HSE06 run on cubic SnAu₄Sc₄Ge₃ (space group P4̄3m) finished: calculated band gap = 0.47 eV
PBE run on KSn2AsBr2 (space group P-6m2) finished: calculated band gap = 0.00 eV
r2SCAN+D3(BJ) run on monoclinic W₂S₃Se (space group Pm), sheet, N = 2 layers finished: calculated band gap = 1.50 eV
PBE run on half-Heusler CoTiAs (space group F4̄3m) finished: calculated band gap = 1.30 eV